- rhombohedral Cl<sub>3</sub>CsGe: B3LYP (remark: it relaxed far from the starting structure) E<sub>f</sub> -1.48 eV per atom